DFT results

formula  system  functional  remark  result
thermally activated atomic layer deposition of TiAl on (110)-oriented, aluminum-terminated gamma TiAl via a TiBr4–Al(C2H5)3 pulse sequence  doses: 10 Pa for 2 s then 100 Pa for 10 s, with 5 s purges  a mean-field microkinetic model on optB88-vdW//rev-vdW-DF2 (worse than guessing on published processes)  this model missed its lab check; saturation is unsure, as dense layers rebuild the surface; no growth of TiAl, with solid TiC favoured; that may be false, as this functional puts deposition too far uphill; not yet steady  net Al growth per cycle (100 °C) 0.0092 atoms/nm²; net Ti growth per cycle (100 °C) 0.028 atoms/nm²
thermal atomic layer deposition of RuAl from RuCl4 followed by AlH(CH3)2 on the Al-terminated RuAl(100) surface  doses: 10 Pa for 2 s then 100 Pa for 10 s, with 5 s purges  a mean-field microkinetic model on RPBE//rev-vdW-DF2 (worse than guessing on published processes)  this model missed its lab check; growth from the precursor alone may be false; the cycles deposit an excess of the co-reactant's metal, off the film's composition; the amount may depend on the film's assumed reach; the co-reactant alone keeps depositing its own metal  net Al growth per cycle (400 °C) 430 atoms/nm²; net Ru growth per cycle (400 °C) 8.7 atoms/nm²